A neutral vacancy on the In sublattice (3-fold site) in IrIn3 (Cmcm) (supercell of 24 atoms) was studied in r2SCAN+SOC, where its density of states within about 0.4 eV of the Fermi level equals 0.418 states/eV per atom. Within N12, BaPd2P (I4_1/amd) is found to have a density of states within about 0.4 eV of the Fermi level of 0.396 states/eV per atom.